Simulation summary

Formula; Space group; System; Functional; Computed Eg [eV]
LuY₂LaO₆; P3m1, no. 156; -1% biaxial strain in the (0001) plane; r2SCAN; 4.3